- YCu2ScTe4 (P2/m): r2SCAN+rVV10 nearest neighbours (Cu–Te) 2.57 Å, nearest neighbours (Sc–Te) 2.96 Å, nearest neighbours (Y–Te) 3.00 Å
- HfZnGa (P63/mmc): r2SCAN nearest neighbours (Zn–Ga) 2.46 Å, nearest neighbours (Hf–Zn) 2.92 Å
- Sc5In3 (Cmmm): r2SCAN nearest neighbours (Sc–In) 2.99 Å, nearest neighbours (Sc–Sc) 3.12 Å
- Cs2Te2 (P-62m): r2SCAN+rVV10 nearest neighbours (Te–Te) 2.79 Å, nearest neighbours (Cs–Te) 3.82 Å
- Mg3Pd2Sn2 (C2/m): r2SCAN nearest neighbours (Pd–Sn) 2.67 Å, nearest neighbours (Mg–Pd) 2.72 Å
- HfNiPd6 (P4/mmm): r2SCAN nearest neighbours (Pd–Pd) 2.73 Å, nearest neighbours (Ni–Pd) 2.75 Å, nearest neighbours (Hf–Pd) 2.77 Å
- Ti5Ga3Al (P63/mcm): r2SCAN nearest neighbours (Ti–Ga) 2.60 Å, nearest neighbours (Ti–Al) 2.70 Å, nearest neighbours (Ti–Ti) 2.71 Å
- LaCu2Zn2 (I4/mmm): r2SCAN nearest neighbours (Cu–Cu) 2.50 Å, nearest neighbours (Cu–Zn) 2.51 Å, nearest neighbours (La–Cu) 3.15 Å
- Fe4Ni (I4/m): r2SCAN nearest neighbours (Fe–Fe) 2.47 Å, nearest neighbours (Fe–Ni) 2.47 Å
- CuCrTaO6 (P42nm): r2SCAN+U nearest neighbours (Cr–O) 1.87 Å, nearest neighbours (Cu–O) 1.95 Å, nearest neighbours (Ta–O) 1.95 Å
- Sc4MgCu3 (Pmmm): r2SCAN nearest neighbours (Sc–Cu) 2.73 Å, nearest neighbours (Sc–Mg) 2.89 Å
- Er2GeI2 (P-3m1): r2SCAN+rVV10 nearest neighbours (Er–Ge) 2.85 Å, nearest neighbours (Er–I) 3.12 Å
- SrNiPdSn2 (I-4m2): r2SCAN nearest neighbours (Ni–Sn) 2.59 Å, nearest neighbours (Pd–Sn) 2.59 Å, nearest neighbours (Sr–Ni) 3.55 Å
- Sc2AuSi2 (C2/m): r2SCAN nearest neighbours (Si–Si) 2.33 Å, nearest neighbours (Au–Si) 2.47 Å, nearest neighbours (Sc–Si) 2.77 Å
- Y2Ir2Al (C2/c): r2SCAN nearest neighbours (Ir–Al) 2.53 Å, nearest neighbours (Y–Ir) 2.91 Å
- TaAsTe (Immm): r2SCAN nearest neighbours (As–As) 2.68 Å, nearest neighbours (Ta–As) 2.70 Å, nearest neighbours (Ta–Te) 2.92 Å
- NiCo3Se8 (C2/m): r2SCAN+rVV10 nearest neighbours (Co–Se) 2.35 Å, nearest neighbours (Ni–Se) 2.37 Å
- YPaGe2O8 (I-4m2): r2SCAN nearest neighbours (Ge–O) 1.75 Å, nearest neighbours (Pa–O) 2.24 Å, nearest neighbours (Y–O) 2.27 Å
- C13H16N2O9 (P21): r2SCAN+rVV10 nearest neighbours (H–O) 0.98 Å, nearest neighbours (H–N) 1.03 Å, nearest neighbours (C–H) 1.08 Å, nearest neighbours (C–O) 1.21 Å, nearest neighbours (C–C) 1.36 Å, nearest neighbours (C–N) 1.36 Å
- Sc4Pd2CuAu (R-3m): r2SCAN nearest neighbours (Sc–Pd) 2.79 Å, nearest neighbours (Sc–Cu) 2.81 Å, nearest neighbours (Sc–Au) 2.88 Å
- AmOAt (P4/nmm): r2SCAN+rVV10 nearest neighbours (Am–O) 2.33 Å, nearest neighbours (Am–At) 3.48 Å
- Y2Pd4GaSi3 (P-4m2): r2SCAN nearest neighbours (Pd–Si) 2.37 Å, nearest neighbours (Pd–Ga) 2.48 Å, nearest neighbours (Y–Pd) 3.15 Å
- Mg2ZrS4 (Cmcm): r2SCAN nearest neighbours (Mg–S) 2.47 Å, nearest neighbours (Zr–S) 2.57 Å
- MgPt2Au (P4/mmm): r2SCAN nearest neighbours (Mg–Pt) 2.82 Å, nearest neighbours (Pt–Au) 2.82 Å